Computed values

Calculations on Sn4Ge4Te9S3 (P1) with rVV10 (remark: doubtful: the gap is so narrow that the bands may be inverted) yield a hole mass (harmonic mean over directions) of 0.667 m_e. Calculations on CsCo2As2 (I4/mmm) with DFT (r2SCAN) yield a density of states within about 0.4 eV of the Fermi level of 0.532 states/eV per atom.